First-principles data

- bixbyite In2O3 (space group Ia-3, cubic), W replacing In neighboring C replacing O, global-minimum configuration found for each charge state: HSE06 (remark: an unsure charge correction; not checked against measurements) pressure derivative of the (+3/+1) level position above the valence-band maximum -17 meV/GPa, linear pressure coefficient of E_CBM − ε(+3/+1) 54 meV/GPa
- clean monoclinic ZrO2(-111) slab, O atom (bonded to C, and to Zr of the surface; O-C 1.19 Å, O-surface Zr 2.37 Å) of intact adsorbed CoCp(CO)2, surface coverage 0.75 nm⁻²: HSE06 ΔSCF on r2SCAN+rVV10 geometries (remark: its lab check passed, but had no case like this; less sure, as electrons probably drifted into a level that the hole pulls down) O 1s BE (vs. E_vac of the adsorbate-free surface, one-point calibration to experiment) 538.01 eV, O 1s chemical shift referenced to the substrate's own O 1s line 2.83 eV
- Rh(hfac)(CO)2* → Rh(hfac)(CO)* + CO* on Rh(211) with 10.1 H atoms nm⁻² preadsorbed, 1.78 nm² cell, hfac: hexafluoroacetylacetonate: RPBE//rev-vdW-DF2 (remark: it binds differently on the clean surface) ETS(covered) − ETS(clean), both relative to the gas phase 1.17 eV
- hydroxylated anatase TiO2(001), with 4.7 terminal OH per nm², C atom (bonded to 2 H and 2 C) of intact adsorbed Si(nPr)(OMe)3, coverage 0.78 per nm²: HSE06 ΔSCF on r2SCAN+rVV10 geometries (remark: its lab check passed, but had no case like this; the real surface's full reconstruction is left out) C 1s BE (vs. E_vac of the adsorbate-free surface, one-point calibration to experiment) 290.08 eV
- zircon-type HfSiO4, F replacing O neighboring Al replacing Si, charge +1, spin 1/2, about C1 symmetry, nucleus: Al with 3 O at 1.68 to 1.79 Å and 1 F at 1.73 Å, part of the defect, 1.79 Å from the atom with the most spin: r2SCAN on HSE06 geometries (remark: the isotropic part lacks core polarization) isotropic component of the aluminum-27 hyperfine interaction -22.5 MHz, ²⁷Al dipolar hyperfine coupling b (A∥ = a_iso + 2b) 1.04 MHz
- monoclinic HfO2 (space group P21/c, monoclinic), La replacing Hf neighboring C replacing O, 3-coordinate O site, mean O–Hf bond length 2.08 Å, spin-only moments 1 μB (charge +2) and 2 μB (charge +1), charge +2 in a higher-lying local minimum: HSE06 (remark: it has rearranged away from the named sites; one charge is never the lowest (negative U); the host also self-traps holes; from an extrapolated curve; such barriers missed their lab check, and real ones can be far lower) classical barrier for hole capture at charge state +1 (configuration-coordinate diagram) 0.23 eV
- β-Si3N4, interstitial H neighboring a N vacancy, 3-coordinate N site, mean N–Si bond length 1.74 Å, spin-only moments 1 μB (charge -1) and 0 μB (charge -2), charge -1 in a higher-lying local minimum: DD-r2SCAN (remark: one charge is never the lowest (negative U)) (-/2-) defect level above the top of the valence band 3.98 eV, (-/2-) defect level below the bottom of the conduction band 2.97 eV
- hydroxylated α-Al2O3(0001), with 15.3 bridging OH per nm², reaction O-Co(C5H5)* + H2O → O-Co(OH)* + CpH (co-reactant's ligand exchange; following O-H* + CoCp2 → O-Co(C5H5)* + CpH; the grafted Co is bonded to one O and two OH of the surface), 1.37 nm² cell: r2SCAN+rVV10 (remark: not checked against measurements; the reference surface isn't in its lowest form; the reference surface relaxed to a lower form; the surface rearranged as it relaxed) reactant adsorption energy (negative if bound) -0.70 eV, E_rxn (separated products vs. separated reactants) 0.92 eV, reaction energy from separated reactants to adsorbed products, before desorption 0.23 eV, energy of desorption of the gaseous product 0.68 eV
- gas-phase oxidative addition Rh(C2H4)2(acac) + GeH4 -> RhH(C2H4)2(GeH3)(acac) (acac = acetylacetonate), acac: acetylacetonate: r2SCAN-D4//ωB97X-D3(BJ) (remark: the same calculation in ωB97M-V missed its lab check on transition metals' reaction enthalpies; a species has a lower, rearranged form) heat of reaction ΔH at 298 K -8.7 kJ mol⁻¹
- amorphous indium-gallium oxide (1:5 In:Ga), O atom (neighbours Ga at 1.86 Å (which has 4 O), Ga at 1.91 Å (5 O), In at 2.14 Å (6 O); 3.73 Å from the defect) at an O vacancy (charge +2; the missing O was bonded to 1 In and 2 Ga; nearest metals Ga at 2.5 Å, In at 2.7 Å, In at 3.4 Å, Ga at 3.6 Å and Ga at 3.7 Å): r²SCAN (remark: such values missed their lab check; a learned potential made the glass; includes a lasting rearrangement of the glass) NQCC C_Q for ¹⁷O 4.59 MHz, EFG asymmetry parameter η 0.27
- cubic ZrC (space group Fm-3m, cubic), vacancy-mediated migration of Ge, replacing carbon, with a carbon-site vacancy as its partner: optB86b-vdW on r2SCAN geometries (remark: not checked against measurements; activation energies built on it missed their lab check) barrier to long-range 3D migration 3.08 eV, E_saddle,max (solute hops) − E_min (solute–vacancy pair) 3.04 eV
- HfO2 layer on the (001) surface of silicon, O atom (bonded to 2 Hf at 1.90 to 2.03 Å with an angle of 127°; 4.1 Å from the defect's centre; 2.4 Å into the amorphous HfO2 from the interface) at an O vacancy (charge +1; spin moment 1 μB; 3.2 Å into the amorphous HfO2 from the interface) in a stack: PBEsol ΔSCF on HSE06 geometries (remark: atoms' shifts narrowly missed their lab check; one small model of the interface; the mean of any spin-split line; not converged with the cell's size) O 1s core-electron binding energy shift (ΔCEBE), zeroed at the interior average of the amorphous HfO2 film without the defect 0.11 eV
- [Zr(C4H4O5)(H2O)5]2+ in water, distorted capped trigonal prismatic, singlet, ligand bound by 1 alcohol O and 1 carboxyl O, protonated at carboxyl O; ligand, in any protonation state: L-malate: ωB97M-V/SMD//B3LYP-D4 with no outer waters Wiberg bond order from Zr to the ligand's alcohol O 0.91, Zr–O(carboxy) WBI 0.57, lowest Wiberg index between zirconium and an aqua ligand 0.36, max. WBI(Zr–OH2) 0.43
- 4H-SiC, C vacancy neighboring Ga replacing Si, global-minimum configuration found for each charge state: r²SCAN (remark: not checked against measurements) lowest principal value of the defect elastic dipole, q = +1, Fermi energy at the valence-band maximum (expansion positive) 0.7 eV, elastic dipole tensor, middle principal component, q = +1, EF at VBM, positive if the defect expands the lattice 3.6 eV, highest elastic dipole principal value for the defect with charge +1, Fermi level at the top of the valence band (expansion positive) 5.0 eV
- amorphous InGaZnO4 with 6.9 OH groups/nm², Mo atom (in F4Mo; bonded to 4 F, and to 2 O of the surface) of the adsorbed product of the step O-H* + O-MoF5* → (O)2MoF4* + HF (earlier: MoF6 binds at O-H and loses F as HF), surface coverage 0.86 nm⁻²: PBEsol ΔSCF on r2SCAN+rVV10 geometries (remark: not checked against measurements; one small patch, and a learned potential made the glass; the surface is metastable, as it has a lower form; the product may have lower forms; less sure, as electrons probably drifted into a level that the hole pulls down; less sure for a transition metal in a compound) molybdenum 3d5/2 core-electron binding energy shift (ΔCEBE) from Mo bonded to 6 F in gaseous MoF6 -5.02 eV
- the aqueous cleavage of the Si-H bond of SiH(GeH3)2-H (a cluster model of SiGe) by OH⁻ with N(CH3)4⁺, 3 further explicit waters, etchant at 1 mol/L, its parts already together, an alternative to the lowest path found, associative path: LC-ωPBE-D3(BJ)/SMD//B3LYP-D4 (remark: this method missed its lab check) free energy of activation ΔG_act (25 °C, max. rise from reactants or any prior minimum) 77.2 kJ mol⁻¹
- one HF molecule on free-standing pristine monolayer InSe: r2SCAN+rVV10 (remark: bonds of the sheet break open; the molecule splits and forms again on the way) ΔZPE at the permeation transition state relative to the gas phase -0.029 eV
- cubic BN, interstitial H neighboring a B vacancy, charge -1, spin 1/2, about Cs symmetry, nucleus: N with 4 B at 1.56 to 1.58 Å, 2.43 Å from the atom with the most spin: HSE06 ¹⁴N HFC principal value Aii (lowest in magnitude) 4.69 MHz, intermediate-magnitude principal value of the ¹⁴N hyperfine tensor 4.78 MHz, A(¹⁴N) principal value (largest in magnitude) 12.5 MHz, part of the ¹⁴N hyperfine constant a_iso due to core-electron spin polarization -2.38 MHz
- the reaction ZrHCp2Cl* + H* → ZrCp2Cl* + H2* on Al-terminated D023-ZrAl3(110): RPBE//rev-vdW-DF2 (remark: this method puts whole depositions too far uphill) ΔE of reaction with adsorbates at infinite separation 0.59 eV
- otherwise Cl-covered Ge(001)-2×1, reaction I* + H* → HI(g) (recombinative desorption) at the two atoms of one dimer (Ge-I and Ge-H), 2.56 nm² cell: rev-vdW-DF2//r2SCAN+rVV10 (remark: not checked against measurements) reaction energy ΔEr to the isolated products 1.83 eV
- polar Pca2₁ ZrO2 containing La on 6.25% of cation sites together with compensating O-site vacancies on 1.56% of O sites, (001) film, εxx = εyy = +2%, single SQS cell (Zr30La2O63): r2SCAN+rVV10 average QTAIM atomic charge of Zr 2.69 e
- TiSi2 (space group Cmcm), N trapped at a vacancy of Si, the lowest of the inequivalent Si sites: r²SCAN (remark: not checked against measurements) log10 of the vacancy concentration per host atom required to trap 50% of the N at 100 °C -8.4, log10 of the vacancy concentration per host atom required to trap 50% of the N at 400 °C -4.9, log10 of the vacancy concentration per host atom required to trap 50% of the N at 800 °C -3.3
- cubic ScAl3 (space group Pm-3m, cubic), L1₂ structure, superimposed hydrostatic pressure of 8 GPa, [100] tension, other stresses relaxed, stress and strain relative to the pressurized cell: r²SCAN strain enthalpy at 15% tensile strain 191.2 meV/atom
- hydroxylated (0001) slab of hexagonal La2O3 (OH coverage: 10.0 nm⁻²), surface O atom (bonded to H and 3 La, and to Hf of the adsorbate; donating an H bond to O; 0.1 Å below the adsorbate-free surface's top heavy atom) beside the adsorbed product of the step O-Hf(NMe2)3* + H2O → O-Hf(NMe2)2(OH)* + HNMe2 (earlier: Hf(NMe2)4 binds at O-H and loses NMe2 as HNMe2), surface coverage 0.83 nm⁻²: r2SCAN+rVV10 (remark: one of several forms of this termination; the surface is metastable, as it has a lower form; the product may have lower forms) bond length d(O-H) 0.97 Å, O-La bond length (min) 2.69 Å, distance from O to its farthest bonded La neighbor 3.02 Å, length of the O-Hf bond to the adsorbed species 2.35 Å, H···O distance as donor D in D–H···O 1.99 Å